Computed values

At the GGA-PBEsol level, orthorhombic CN(010) in Pnnm, no. 58 (13.2 Å thick film) (remark: doubtful) shows a work function of 4.2 eV. At the GGA-PBEsol level, hexagonal Al3MnZr3Si2 in P-62m, no. 189 shows a calculated band gap of 0.0 eV. At the r²SCAN level, orthorhombic Cd2Mg in Fmmm, no. 69 shows a density of 6.529 g/cm³, a mean distance to the nearest neighbour of 3.076 Å and a mean distance from Cd to its 14 nearest neighbours of 3.286 Å. At the GGA-PBEsol level, monoclinic CaKBrI2 in P2_1/m, no. 11 shows a volume of 40 Å³/atom. At the HSE level, the (111) surface of Ti6Sn2O in Fm-3m (14.3 Å film) shows a work function of 4.4 eV. At the r²SCAN level, Pd3Ni7 in C2/m shows a volume of 12 Å³/atom. At the r²SCAN level, a Cl substitutional on C (next to 6 Ti) in trigonal Ga2TaTi3C2 in P3m1, no. 156 (substitution level 1/8) shows a lattice constant a of 3.097 Å, a lattice constant c of 13.44 Å, a mean distance from the doped site to its 6 nearest neighbours of 2.289 Å and a change in volume per atom of 1.810 %. According to r2SCAN+SOC, the (101) surface of PdTl2 in I4/mcm (10.9 Å film) (remark: doubtful) has a density of states within about 0.2 eV of the Fermi level of 0.484 states/eV per atom. At the r2SCAN+D3(BJ) level, an isolated sheet of trigonal TiHf2Se6 in P-31m, no. 162 (2-layer) shows a cleavage energy of 0.4 J/m2. At the optB88-vdW level, a neutral vacant Co site in tetragonal NiCo8B2Si4 in I-42m, no. 121 (vs. pure elements, 30 atoms/cell) (remark: doubtful: it includes the strain energy of another functional's geometry) shows a formation energy of 0.9 eV. According to PET-MAD-S 1.6 (machine-learned potential), rhombohedral AcCsS2 in R3m, no. 160 has a shear modulus (Hill average) of 19.16 GPa, a Young's modulus (Hill average) of 48.71 GPa, an elastic constant C11 of 67.96 GPa, an elastic constant C12 of 26.21 GPa, an elastic constant C13 of 16.00 GPa and an elastic constant C33 of 67.74 GPa. At the GGA-PBEsol level, an As substitutional on Sb in orthorhombic ordered GaP0.75Sb0.25 in Amm2, no. 38 (substitution level 1/4) shows a substitution energy of -0.9 eV. According to GGA-PBEsol, the (110) surface of RuRh4Al5 in P4/mmm (8.4 Å film) has a work function of 4.9 eV. According to AM05, tetragonal Zn4Pd5Sc in P4/mmm, no. 123 has a density of states within about 0.2 eV of the Fermi level of 0.330 states/eV per atom. According to SevenNet-0 (machine-learned potential), orthorhombic AlPt3Mg2(010) in Cmmm, no. 65 (12.3 Å thick film) has a surface energy of 1.3 J/m2. According to GGA-PBEsol, rhombohedral Al2GaNi4Y in R-3m, no. 166 (remark: doubtful: the average over energy may be far from the value at the Fermi level itself, and can even change the other way) has a density of states within about 0.4 eV of the Fermi level of 0.510 states/eV per atom. According to GGA-PBEsol, cubic Mn2CrSi(110) in Fm-3m, no. 225 (7.8 Å thick film) (remark: doubtful) has a mean distance to the nearest neighbour of 2.359 Å, a distance between the film's outermost nuclei of 6.214 Å and a shortest distance between two atoms of 2.340 Å. At the r2SCAN+D3(BJ)-ATM level, a Sn substitutional on Ga (9-fold site) in hexagonal Ga4Ag6Ca in P-6m2, no. 187 (substitution level 1/12) shows a substitution energy of 0.4 eV. According to rVV10, hexagonal MoTaV2S8 in P-6m2, no. 187 has a density of states within about 0.4 eV of the Fermi level of 0.390 states/eV per atom, a spin polarisation near the Fermi level of -25.31 % and a largest spin moment on one atom of 0.825 μB. According to rMS-RPBEl, the (001) surface of VGe in P213 (7.2 Å film) has a density of states within about 0.2 eV of the Fermi level of 0.715 states/eV per atom. At the HSE level, a sheet of Zr4SnSe10 shows an electron affinity of 5.2 eV. At the MACE-MPA-0 (machine-learned potential) level, Nb2Ni2GeSi in Pmc21 shows a volume of 14 Å³/atom. According to r2SCAN+D3(BJ), a neutral N-on-Ga antisite in Zr10Ga6N in P-31m (34-atom cell, from the pure elements) has a formation energy of -0.2 eV. At the HSE level, SmCsSe2 in R-3m shows a net magnetic moment of 1.2 μB/atom. According to r²SCAN, a (100) thin film of Zn4CdMgO6 (approximately 13 Å in thickness, {001}-oriented in the parent tetragonal frame, nickel in place of the outermost zinc) has an electron affinity of 4.3 eV. According to HSE06+D3(BJ), tetragonal Hf3Te2 in I4/mmm, no. 139 has a calculated band gap of 0.0 eV. At the r2SCAN+D3(BJ) level, LiNbO3-type TiMgO3(11-20) (7.6 Å thick film) shows an ionization energy of 7.3 eV. At the HSE level, tetragonal ordered Hf0.5Zr0.5TiAs(100) in I4mm, no. 107 (3.7 Å thick film) shows a calculated band gap of 0.0 eV. At the MVS level, an Al substitutional on Ga (next to 1 Ga, 1 S and 2 Te) in a sheet of Ga3TeSeS (dopant: Al, 8.33%) (remark: doubtful) shows an electron affinity of 3.5 eV. According to HSE, a Pt substitutional on In in NaCl-type InAs (substitution level 1/16) (remark: doubtful) has a substitution energy of -1.0 eV. At the GGA-PBEsol level, a neutral U vacancy in UCdO4 in Cmmm (24-atom cell) (remark: doubtful: the moment doesn't fit the electron count, so bands are partly filled on this k-mesh) shows a net spin moment of the cell of 2.486 μB and a largest spin moment on one atom of 0.811 μB. According to BEEF-vdW, a neutral native Br interstitial in orthorhombic SnBr2 in Pnma, no. 62 (in the tin-rich limit, using a cell of 24 atoms) (remark: doubtful: it includes the strain energy of another functional's geometry) has a formation energy of 3.2 eV.